Calculated properties

[r²SCAN+rVV10] RbScTe2 in No. 166: bulk modulus = 35 GPa